{"compound": "thermal ALD of Co on Co(0001) from CoH(PF3)4, then NH3", "system": "doses: 10 Pa for 2 s then 100 Pa for 10 s, with 5 s purges", "method": "a mean-field microkinetic model on r2SCAN+rVV10//rev-vdW-DF2 (worse than guessing on published processes)", "remark": "this model missed its lab check; self-limited growth, with solid Co2P favoured", "net Co growth per cycle (200 °C) [atoms/nm²]": 0.41}